DFT results

a single P adatom on Al(111) by DFT (PBEsol) (remark: the same calculation in r2SCAN+rVV10 missed its lab check on barriers) -> hopping diffusion barrier in the easiest direction 0.336 eV